First-principles data

Compound	Space group	Method	Enthalpy of formation [eV atom⁻¹]	experiment
α-stannous sulfide	-	PBE0	-0.45	formation enthalpy = -100 kJ/mol (298 K)
chalcopyrite cadmium germanium diarsenide	-	DFT (PBE)	-0.10	formation enthalpy = -64.8 kJ/mol
rhombohedral BiFeO3	R3c	r2SCAN+rVV10	-1.54	-
rock-salt magnesium monoxide	-	HSE06+D3	-2.96	formation enthalpy = -601 kJ/mol (298 K)
caesium silver indium chloride double perovskite	Fm3̄m	RPBE	-1.36	-
double perovskite EuBa₂SbO₆	-	r2SCAN+D4	-2.80	-
orthorhombic magnesium tetraboride	Pnma	DFT (PBE)	-0.14	formation enthalpy = -105.02 kJ/mol (powder, 298.15 K, equilibrium pressure)
triclinic Cs₂In₂Te₆O₁₆	P1̄	RPBE	-1.14	-
tetragonal AuHf₂	I4/mmm	RPBE	-0.43	-
ThCr2Si2-type Pd₂LaAs₂	-	DFT-LDA	-0.95	-
CeOs4P12	Im-3	r2SCAN+rVV10	-0.72	-
tetragonal barium dicarbide	-	r2SCAN meta-GGA	-0.06	formation enthalpy = -74.9 kJ/mol (298.15 K)